Computed values

Calculations on AlCuAg (I4mm, No. 107) with EAM (force field) (remark: doubtful: it relaxed to a cell whose proportions differ from the given one's by over 8%) yield an elastic constant C11 of 81.48 GPa, an elastic constant C12 of 103.2 GPa, an elastic constant C13 of 94.01 GPa, an elastic constant C33 of 147.1 GPa and an elastic constant C44 of 36.99 GPa.

Calculations on BaSrSn2N4 (I-4) with MACE-MPA-0 (machine-learned potential) yield an elastic constant C11 of 170.3 GPa, an elastic constant C12 of 67.31 GPa, an elastic constant C13 of 69.12 GPa, an elastic constant C33 of 88.46 GPa and an elastic constant C44 of 38.14 GPa.